| compound | space group | case | method | remark | result |
|---|---|---|---|---|---|
| gaseous bis(tert-butyl)tellurium (Te(tBu)2) | - | C atom (bonded to 3 H and C; one of 6 alike), isolated gas-phase molecule | RPBE ΔSCF on r2SCAN+rVV10 geometries | its lab check passed, but lacked some of these elements | binding energy Eb of the carbon 1s level with respect to the vacuum level on a scale anchored to one measured peak 290.26 eV; XPS chemical shift of C 1s vs. C bonded to 4 H in CH4(g) -0.58 eV |
| Si(111), with one OH on each top Si atom | - | recoil ejection of Si(OH) from the surface, T = 0 K, supercell area 1.15 nm², outward normal recoil of the whole Si(OH) species, with its Si atom 2.15 Å deeper than the topmost atom and 3 Si–Si bonds to the surface | HSE06 on r2SCAN geometries | the same calculation in r2SCAN missed its lab check on differences between elements' cohesive energies | E_removal (neutral Si(OH) to infinite separation, unrelaxed) 6.24 eV |
| one adsorbed Rh atom at a B-type step (triangular microfacet) of Rh(111) with an alternating Rh–Cu step edge | - | - | RPBE | the same calculation in r2SCAN+rVV10 missed its lab check on barriers; the adatom is metastable, as it's lower once it enters or rearranges the surface; the added element's arrangement is assumed | activation energy for adatom hopping on the upper terrace 0.191 eV; diffusion barrier for hopping along the lower step edge 0.558 eV; barrier for adatom descent by rolling over the step edge, from the upper-edge site 0.902 eV; EES (hopping), descent saddle relative to terrace saddle 0.667 eV; energy barrier for an adatom at the upper step edge to descend by exchange with a step-edge atom 0.156 eV; Ehrlich-Schwoebel (ES) barrier, exchange mechanism, as descent saddle minus terrace saddle -0.079 eV |
| gas-phase dissociation In(allyl)⁻ → In + allyl⁻ | - | - | ωB97M-V//ωB97X-D3(BJ) | not checked against measurements | dissociation energy (T = 0 K) 1.54 eV |
| ZrSi2 (zirconium disilicide) | Cmcm, orthorhombic | 0.2 atomic percent excess silicon | r2SCAN + transition-state theory with r2SCAN vibrations | this method missed its lab check on diffusion in compounds; a lower path may exist | Ea(Si, ∥ c, 300 °C) for net transport, non-tracer 2.02 eV; log₁₀(Dc / cm² s⁻¹) for net Si transport at 100 °C (non-tracer) -28.4; log₁₀(Dc / cm² s⁻¹) for net Si transport at 300 °C (non-tracer) -18.8; log₁₀(Dc / cm² s⁻¹) for net Si transport at 400 °C (non-tracer) -16.2; D0,c(Si), net-transport diffusivity, not tracer 0.08 cm²/s; Va of D_Si parallel to the c-axis (net-transport diffusivity, not tracer) 1.05 atomic volumes |
| ZnInGaO4 (IGZO) | R3m, rhombohedral | hafnium dopant on a zinc site, ordered structure, +2 charge state, defect concentration 1×10²⁰ cm⁻³, electron-phonon scattering neglected | HSE06 (partly with r2SCAN force constants) + T-matrix and Boltzmann transport | the same calculation in r2SCAN missed its lab check on dopants that give free carriers; the defect's scattering is probably a little low; the real, disordered material conducts heat much less well | average phonon-defect scattering rate at 0.5 THz 0.026 ns⁻¹; average phonon-defect scattering rate at 1 THz 0.47 ns⁻¹; average phonon-defect scattering rate at 1.5 THz 3.0 ns⁻¹; average phonon-defect scattering rate at 2 THz 16 ns⁻¹; average phonon-defect scattering rate at 3 THz 67 ns⁻¹; average phonon-defect scattering rate at 4 THz 57 ns⁻¹ |
| rocksalt-structured SrO/BaO superlattice with (110) interfaces | - | 3 and 1 cation planes in turn, stress-free, space group Pmmm, pseudocubic axes a ≤ b, single domain at 0 K and fixed strain | r2SCAN+rVV10 with PBEsol's Born charges and ε∞ | not checked against measurements | relative permittivity perpendicular to the layers, evaluated between ±1 MV/cm 23.7; electric-field-induced polarisation along the stacking direction at 1 MV/cm 2.01 μC cm⁻²; energy storage density at 1 MV/cm perpendicular to the layers 1.00 J/cm³ |
| wurtzite gallium mononitride | - | defect pair of an aluminum dopant on a gallium site and a hydrogen interstitial defect, charge state -1 | r2SCAN | such values missed their lab check, which had only other elements | Ga 2p core-electron binding energy shift ΔCEBE referenced to defect-free bulk (initial-state model, mean of 2 atoms at a distance of 2.3 Å from the defect centre) -0.67 eV; Ga 2p core-electron binding energy shift ΔCEBE referenced to defect-free bulk (initial-state model, mean of 2 atoms at a distance of 2.7 Å from the defect centre) -0.33 eV; Ga 2p core-electron binding energy shift ΔCEBE referenced to defect-free bulk (initial-state model, mean of 2 atoms at a distance of 3.4 Å from the defect centre) -0.43 eV; Ga 2p binding energy shift relative to defect-free bulk in the initial-state approximation (single atom 3.5 Å from the defect centre) -0.33 eV |
| OH-functionalized amorphous SiO2 at 4.1 OH/nm² | - | etch step (*O)SiCl3 + HF(g) → *OH + SiCl3F(g) (HF breaking the last Si-O back bond; once the site has reacted with 2 HCl), reacting Si: initial d(Si-O) = 1.61 Å, d(Si-Cl) = 2.01, 2.03, 2.04 Å, 1.61 Å bond broken, 1.45 nm² supercell | HSE06-D3(BJ)//r2SCAN+rVV10 with a ωB97M-V cluster correction | not checked against measurements; a better way to the gas may need less; one patch of a glass that a learned potential made; one site of one small amorphous model; the surface is metastable, as it has a lower form | desorption energy of the gas-phase product 0.35 eV |
| isolated system of one neutral vanadium atom and one neutral arsenic atom | - | sign convention: + for a positive As end, state: lowest found | scalar-relativistic r2SCAN | - | dipole at 0.25 Å internuclear separation 1.92 D; dipole at 0.3 Å internuclear separation -0.18 D; dipole at 0.35 Å internuclear separation -0.76 D; dipole at 0.4 Å internuclear separation -2.79 D; dipole at 0.45 Å internuclear separation -3.87 D; dipole at 0.5 Å internuclear separation -4.31 D |
| reaction Ru(acac)2(CO)2* → Ru(acac)(CO)2* + acac* on Ru(0001) precovered with 1.3 acac per nm² | - | 1.59 nm² cell, acac: acetylacetonate | r2SCAN+rVV10//rev-vdW-DF2 | the same calculation in rev-vdW-DF2 missed its lab check on clean surfaces' barriers; the barrier may be too high, as the path starts above the reactants' lowest state; the saddle is mainly another motion than the bond's breaking | activation energy from the adsorbed reactant 1.10 eV |
| isolated iridium adatom at an A step on Ir(111) | - | - | transition-state theory on PBEsol with r2SCAN+rVV10's prefactor | the same calculation in r2SCAN+rVV10 missed its lab check on barriers; the prefactor is assumed, and may be tenfold off | exchange rate per path for step descent at 25 °C 46000 s⁻¹; exchange rate per path for step descent at 100 °C 1.6e+06 s⁻¹; exchange rate per path for step descent at 250 °C 9.8e+07 s⁻¹; exchange rate per path for step descent at 400 °C 9.5e+08 s⁻¹ |
| cubic scandium sesquioxide | Ia-3, cubic | titanium dopant on a scandium site, substitutional site 8a, coordination number 6 with O ligands, mean bond length at the site 2.12 Å | HSE06 | this method missed its lab check on levels | luminescence band width at room temperature for capture of a hole by the defect with charge 0 0.73 eV |
| missing oxygen atom in amorphous In-Ga-Zn oxide with In, Ga and Zn in the atomic ratio 1:3:6 | - | EF at the CBM, referenced to ½O2 | HSE06 | a learned potential made the glass; not checked against measurements | sample-to-sample standard deviation of the sum of the lowest formation energy and the long-range migration barrier, charge state +2 0.40 eV |
| β-trisilicon tetranitride | P63/m, hexagonal | tin dopant on a silicon site, at the chemical-potential limit giving the lowest formation energy, Δμ(Sn) = 0 eV, Δμ(Si) = -1.6 eV (elemental references) | r2SCAN with HSE06 band edges | not converged with the cell's size; not checked against measurements | ΔEf(q = 0) with the Fermi energy at the VBM 2.85 eV; ΔEf(q = -1) with the Fermi energy at the VBM 8.01 eV; ΔEf(q = -2) with the Fermi energy at the VBM 11.36 eV; formation energy (EF = Eg/2) 2.85 eV |
| amorphous HfO2 film on amorphous InGa3Zn2O8 | - | Zn atom (bonded to 4 O at 1.93 to 2.21 Å; 0.9 Å into the amorphous HfO2 from the interface) in a stack | HSE06 ΔSCF | atoms' shifts narrowly missed their lab check; one small model of the interface; includes this model's interface dipole | ΔBE(Zn 2p) vs. the amorphous InGa3Zn2O8 interior mean -0.24 eV |
| surface reaction NH2(ads) + O(ads) → NH(ads) + OH(ads) on Al/Ni-terminated NiAl(110) | - | - | harmonic transition-state theory on r2SCAN+rVV10//rev-vdW-DF2 | the same calculation in rev-vdW-DF2 missed its lab check on barriers | log10 of the reverse rate coefficient in s⁻¹ per surface site at 300 °C, for unit coverages of the reacting species 5.6 |
| reaction 2 Rh(acac)(CO)2(g) + 11 AlH3(N(CH3)3)(g) → Rh2Al9(s) + 2 AlH2(acac)(g) + 11 N(CH3)3(g) + 4 CO(g) + 29/2 H2(g) | - | acac: acetylacetonate | ωB97M-V with measured sublimation enthalpies and rev-vdW-DF2's formation energy of the solid | this method missed its lab check | ΔrH(298 K) -6.26 eV |
| GaAl7N8 | Cm | Pt on Al's site, an ordered alloy, on the 2a site with 4 N neighbours at a mean 1.90 Å, with the pure elements as reservoirs | HSE06 | a hybrid suits this metal reservoir poorly; not checked against measurements | formation energy (EF = Eg/2) 7.64 eV; most stable charge state with the Fermi level at midgap 0.00 e; ΔEf(q = +2) with the Fermi energy at the VBM 5.70 eV; ΔEf(q = +1) with the Fermi energy at the VBM 6.18 eV; ΔEf(q = 0) with the Fermi energy at the VBM 7.64 eV; ΔEf(q = -1) with the Fermi energy at the VBM 10.40 eV |
| C_i near the SiO2/4H-SiC(1-100) interface | - | 0.9 Å into the 4H-SiC from interface 1, bonded to 3 C at charge +2, bonded to 3 C + 1 Si at charge -4 | r2SCAN | one site in one model; a metastable level in HSE06; includes a wider rearrangement of the stack; the defect moves or rebonds away from this site; the same calculation in HSE06 missed its lab check | E(0/-1) − EV in terms of the 4H-SiC valence band edge 2.50 eV |
| Ruddlesden-Popper phase Sr3Hf2O7 | - | (001) epitaxial film at a biaxial misfit strain of -2%, C2/c phase | r2SCAN+rVV10 | not checked against measurements | ΔE_strain relative to the unstrained structure 74.5 meV per formula unit; mean of the two in-plane principal stresses (tension taken as positive) -3.0 GPa |
| isolated system of one neutral aluminum atom and one neutral tellurium atom | - | lowest-lying state found, measured from the free-atom dissociation limit | scalar-relativistic PBE0 | not checked against measurements | interaction potential at an internuclear distance of 1.1 Å 75.66 eV; interaction potential at an internuclear distance of 1.2 Å 51.18 eV; interaction potential at an internuclear distance of 1.3 Å 34.78 eV; interaction potential at an internuclear distance of 1.4 Å 23.29 eV; interaction potential at an internuclear distance of 1.5 Å 15.03 eV; interaction potential at an internuclear distance of 1.6 Å 9.044 eV |
| product complex of the gas-phase reaction Al(CH3CH(CH3)O)(CH3)2 + SiF(OH)(OSiH3)2 → Al(OSiF(OSiH3)2)(CH3)2 + CH3CH(CH3)OH | - | singlet; second reactant: a molecular model of a silanol beside a fluoride; surface modeled: silica | r2SCAN-D4//ωB97X-D3(BJ) | not checked against measurements | enthalpy at 298 K with respect to the infinitely separated reactants -150.1 kJ/mol |
| a free-standing (011) film of 8 cation layers cut from polar orthorhombic (Pca21) ZrO2 | - | polar axis c, in-plane lattice relaxed, with areas as cut, bare, faces named by its polarization as cut | r2SCAN on r2SCAN+rVV10 geometries | not checked against measurements | parent-crystal ΔE vs. bulk monoclinic (P21/c) 50.0 meV per cation |